Task: estimate the DFT (PBEsol) result for the tin–vacancy pair moving on the silver sublattice in fcc Ag (path: the lowest for long-range travel) (remark: a rival form or path lies close; this method missed its lab check).
Answer: migration volume (positive if pressure raises the barrier) 2.9 Å³, rate of change of the diffusion barrier with equibiaxial tensile strain in the (111) plane, lowest value over orientations -29 meV/%, highest slope of migration energy vs. tensile biaxial strain in the (111) plane among hop orientations -20 meV/%, lowest (signed) strain coefficient of the migration energy among orientations, under uniaxial tension along [100] -59 meV/% and largest (most positive) strain coefficient of the migration energy among orientations, under uniaxial tension along [100] 25 meV/%

Task: estimate the r2SCAN meta-GGA result for interstitial potassium (Kᵢ) diffusion in zinc-blende InP (path: the lowest for long-range travel, charge +1) (remark: this method missed its lab check).
Answer: migration volume (positive if pressure raises the barrier) 6.4 Å³, biaxial strain sensitivity of the activation energy for migration, (001) plane, tension positive -25 meV/%, lowest (signed) strain coefficient of the migration energy among orientations, under uniaxial tension along [110] -60 meV/% and largest (most positive) strain coefficient of the migration energy among orientations, under uniaxial tension along [110] 35 meV/%

Task: estimate the DFT (PBEsol) result for the sulfur–vacancy pair moving on the carbon sublattice in diamond (C) (path: the lowest for long-range travel, charge 0) (remark: the same calculation in r2SCAN missed its lab check).
Answer: migration volume (positive if pressure raises the barrier) 4.9 Å³, rate of change of the diffusion barrier with equibiaxial tensile strain in the (001) plane, lowest value over orientations -389 meV/%, highest slope of migration energy vs. tensile biaxial strain in the (001) plane among hop orientations 54 meV/%, lowest (signed) strain coefficient of the migration energy among orientations, under uniaxial tension along [110] -268 meV/% and largest (most positive) strain coefficient of the migration energy among orientations, under uniaxial tension along [110] 240 meV/%

Q: What does HSE06 hybrid DFT give for interstitial germanium (Geᵢ) diffusion in zinc-blende GaP [F4̄3m, cubic] (path: the lowest for long-range travel, charge 0) (remark: a rival form or path lies close; not checked against measurements)?
A: The migration volume (positive if pressure raises the barrier) is 0.3 Å³, the rate of change of the diffusion barrier with equibiaxial tensile strain in the (001) plane, lowest value over orientations is -37 meV/%, the highest slope of migration energy vs. tensile biaxial strain in the (001) plane among hop orientations is 59 meV/%, the lowest (signed) strain coefficient of the migration energy among orientations, under uniaxial tension along [110] is -90 meV/% and the largest (most positive) strain coefficient of the migration energy among orientations, under uniaxial tension along [110] is 54 meV/%.

Task: estimate the r2SCAN meta-GGA result for interstitial phosphorus (Pᵢ) diffusion in cubic BN (path: the lowest for long-range travel, charge +1) (remark: a rival form or path lies close; a doubtful electronic state; not checked against measurements).
Answer: migration volume (positive if pressure raises the barrier) 1.5 Å³, rate of change of the diffusion barrier with equibiaxial tensile strain in the (001) plane, lowest value over orientations -172 meV/%, highest slope of migration energy vs. tensile biaxial strain in the (001) plane among hop orientations 167 meV/%, lowest (signed) strain coefficient of the migration energy among orientations, under uniaxial tension along [110] -87 meV/% and largest (most positive) strain coefficient of the migration energy among orientations, under uniaxial tension along [110] 207 meV/%